{"formula": "Sr4PdCu3", "sg": "P-6m2", "xc": "r2SCAN meta-GGA", "net magnetization [Bohr magnetons per atom]": 0.0}
{"formula": "CsSc(SO4)2", "sg": "P-3m1", "xc": "r2SCAN+rVV10", "net magnetization [Bohr magnetons per atom]": 0.0}
{"formula": "Sm(OH)2Cl", "sg": "Pnma", "xc": "the Bethe-Salpeter equation (on r2SCAN's bands, from G0W0's gap)", "remark": "4f levels left out", "computed excitation energy of the lowest bright exciton (using the G0W0 quasiparticle gap) [eV]": 7.44}
{"formula": "La3BiTe2", "sg": "Cmmm", "case": "(010) surface", "xc": "r2SCAN meta-GGA", "E_surf [J m⁻²]": 0.5}